Calculated properties

At the rev-vdW-DF2 level, CCHCHCHC adsorbed on an aluminum-terminated γ-TiAl(110) slab shows a shortest bond from adsorbate C to surface Ti of 2.06 Å, a shortest bond from adsorbate C to surface Al of 2.08 Å, a longest C-C bond length within the adsorbate of 1.44 Å and a longest C-H bond length within the adsorbate of 1.10 Å. At the ωB97M-V//ωB97X-D3(BJ) level, the gas-phase ion-pair formation e⁻ + RhCp(NCMe) → RhCp⁻ + MeCN⁺ + e⁻ (NCMe: acetonitrile) (remark: not checked against measurements) shows a thermochemical threshold energy at 0 K of 12.34 eV. According to RPBE//rev-vdW-DF2, the dissociation step *CCHC(C)CHCCHC → *CCHC(C)CHC + *CHC on the (10-11) facet of Ru has an activation barrier from the adsorbed reactant of 1.03 eV. According to r²SCAN, one impact of a neutral 8 eV He atom on bare W(100) (incident along the normal, on a line that passes 1.41 Å from W at the top and 1.74 Å from W at the top, slab at 0 K, at the moment of the greatest force on the projectile) (remark: not checked against measurements; one trajectory, not a mean) has a potential energy (relative to the slab at rest and the projectile far away) of 6.83 eV. According to HSE06 on r²SCAN geometries, an O atom (bonded to 1 In, 1 Ga and 1 Zn; 2.69 Å from the defect) at interstitial H (charge -1; as a hydroxyl; nearest metals Zn at 2.4 Å, Zn at 2.5 Å, Ga at 2.5 Å, Ga at 2.5 Å and In at 2.8 Å) in amorphous-phase InGaZnO4 (remark: such values missed their lab check; a learned potential made the glass; metals trap two of the electrons, and in HSE06 such forms are almost never as stable as charge +1) has a quadrupole coupling C_Q of ¹⁷O of 5.64 MHz. According to r²SCAN + harmonic transition-state theory, P(i) diffusion in Al2Cu [I4/mcm] (∥ [001] (fastest axis), P_P2 = 1 bar, hypothetical dilute solid solution with no compound formed) (remark: not checked against measurements) has a log10 of the permeability in atoms/(m s) (100 °C) of 9.0, a log10 of the permeability in atoms/(m s) (400 °C) of 12.9 and a log10 of the permeability in atoms/(m s) (800 °C) of 14.8. According to transition-state theory on optB88-vdW//r²SCAN+rVV10, the reaction N-H* + MoO2Cl2 → N-MoOCl2(OH)* on TiN(111), with a full layer of NH in the places of the next N (0.93 nm² cell, gas at 10 Pa) (remark: r2SCAN+rVV10 missed its lab check on sticking probabilities; crowded by its periodic images; the adsorbed molecule is an ion; the product can fall back, so it assumes a further step that takes 1 s) has a log10 of the net rate per site in s⁻¹, ignoring competing reactions (150 °C) of -0.2, a log10 of the net rate per site in s⁻¹, ignoring competing reactions (250 °C) of -2.6, a log10 of the net rate per site in s⁻¹, ignoring competing reactions (350 °C) of -4.4 and a log10 of the net rate per site in s⁻¹, ignoring competing reactions (450 °C) of -5.7. At the r²SCAN-D4//ωB97X-D3(BJ) level, the entrance-channel complex of the gas-phase SiH(CH3)3 + BH3 → SiH2(CH3)2 + BH2CH3 exchange reaction (spin multiplicity 1) (remark: not checked against measurements) shows an enthalpy at 298 K relative to the separated reactants of -77.1 kJ/mol. According to ωB97M-V, the gas-phase reaction BH2(vinyl) → BH3 + C2H2 has a magnitude of the transition state's imaginary frequency of 341 cm-1, a C-H distance in the transition state (breaking bond) of 1.871 Å, a B-C distance in the transition state (breaking bond) of 1.750 Å and a B-H distance in the transition state (forming bond) of 1.223 Å. At the rev-vdW-DF2 level, the reaction Ta(N(CH3)2)2(NH2)* → Ta(HN(CH3)2)(N(CH3)2)(NH)* on N-terminated ε-TaN(10-11) (remark: this method puts whole depositions too far uphill) shows a reaction energy (each species adsorbed separately) of -0.17 eV. At the RPBE level, an adsorbed rhodium cluster of 5 atoms on clean ZrN(100) (prior to any reaction with the substrate) (remark: the same calculation in r2SCAN+rVV10 missed its lab check; the program warned about an electronic state) shows an energy of the heaped or upright form less the flat-lying form of -0.81 eV. According to r²SCAN+rVV10//rev-vdW-DF2, the reaction Sc(C2H5)Cp2* + H* → ScCp2* + C2H6* on Al/Sc-terminated Al3Sc(111) (remark: this method puts whole depositions too far uphill) has a reaction energy (each species adsorbed separately) of -0.55 eV. At the r²SCAN+rVV10 level, one CO molecule in hydrogenated amorphous carbon (a-C:H) with 36% H (modelled as C96H54) (at one cell's lowest site, centred 2.64 Å from the nearest atom of the undisturbed glass, closest contact O to H 2.67 Å, at rest) (remark: the glass is a bond-switching model; for the intact gas, which may also react with the glass) shows a harmonic wavenumber of the guest with the glass held still (highest mode) of 2170 cm-1, a harmonic wavenumber of the guest with the glass held still (2nd highest mode) of 110 cm-1, a harmonic wavenumber of the guest with the glass held still (3rd highest mode) of 90 cm-1, a harmonic wavenumber of the guest with the glass held still (4th highest mode) of 80 cm-1, a harmonic wavenumber of the guest with the glass held still (5th highest mode) of 50 cm-1 and a harmonic wavenumber of the guest with the glass held still (6th highest mode) of 40 cm-1. At the r²SCAN+rVV10 level, the reaction Nb-O + H2O → Nb-OH + H-O of one molecule with one Nb-O bond in amorphous Nb2O5 (at one 1.91 Å bond picked as typical, with the attacked Nb bonded to 5 O, and the leaving O to 2 Nb at an angle of 151° to the bond) (remark: barely checked against measurements; a learned potential made the glass; other bonds change too; probably about 0.2 eV too low, to judge by coupled cluster on molecules; the search is unsure in glasses with a metal; includes the molecule's move from another atom, where it may react more easily; the attacked bond doesn't fully break) shows an activation barrier (from the molecule's lowest state beside the bond) of 1.46 eV. At the r²SCAN level, Rh at the Ga position in monoclinic Ga2O3 (charge 0, on the Ga site with 6 O at 1.94 to 2.07 Å, atom: Ga with 4 O at 1.83 to 1.87 Å, 3.4 Å from the defect) shows a Bader charge of Ga (ground state) of 1.91 e and a change in the Bader charge of Ga (from the perfect crystal) of 0.00 e. At the r²SCAN+rVV10 level, an O atom (bonded to C, and to Si of the surface) of intact adsorbed EtCOOH on dried amorphous SiO2 substrate with exposed, strained silicon sites and 1.4 × 10¹⁴ free OH groups per cm² (surface coverage 0.69 nm⁻²) (remark: one small patch, and a learned potential made the glass; the surface is metastable, as it has a lower form; at best metastable, as a reacted form is lower) shows a bond length O-C of 1.28 Å, a bond length O-Si (to the surface) of 1.76 Å and a height above the adsorbate-free surface's top heavy atom of 0.0 Å.